r2SCAN+rVV10 run on Ba3NbAs3O in Pnma, at a temperature of 300 K finished: cubic forces at classical thermal displacements percent of harmonic = 18, four phonon percent of heat carrying phonons scattering = 6, tunnelling percent of conductivity = 7
r2SCAN+U run on LiBaMnO3 in Cmcm, at 300 K finished: cubic forces at classical thermal displacements percent of harmonic = 18, four phonon percent of heat carrying phonons scattering = 14, tunnelling percent of conductivity = 14